Simulation summary

* β-Ga2O3 (C2/m), Li on Ga's site next to Ti on Ga's site, charge +1, spin 1, on the Ga site with 4 O at a mean 1.84 Å and the Ga site with 6 O at a mean 2.00 Å, about C1 symmetry, nucleus: Li with 4 O at 1.84 to 1.95 Å, part of the defect, 1.93 Å from the atom with the most spin: HSE06 principal ⁷Li hyperfine value (smallest in size) -0.62 MHz, principal ⁷Li hyperfine value (middle in size) -2.80 MHz, principal ⁷Li hyperfine value (largest in size) -5.32 MHz
* InGaZnO4 (P2/m), gallium-lithium pair (Ga(Zn)–Li(Zn)), Ga and Zn ordered in rows, charge +1, spin 1/2, about C1 symmetry, nucleus: Li with 4 O at 1.92 to 2.03 Å, part of the defect, 2.01 Å from the atom with the most spin: HSE06 principal ⁷Li hyperfine value (smallest in size) 2.10 MHz, principal ⁷Li hyperfine value (middle in size) -5.29 MHz, principal ⁷Li hyperfine value (largest in size) -6.25 MHz
* wurtzite ZnO (P63mc), Li on Zn's site next to S on O's site, charge 0, spin 1/2, about Cs symmetry, nucleus: Li with 3 O at 1.87 to 1.88 Å and 1 S at 2.43 Å, part of the defect, 2.43 Å from the atom with the most spin: HSE06 (remark: this charge is never the stable one) principal ⁷Li hyperfine value (smallest in size) -0.55 MHz, principal ⁷Li hyperfine value (middle in size) -6.70 MHz, principal ⁷Li hyperfine value (largest in size) -6.82 MHz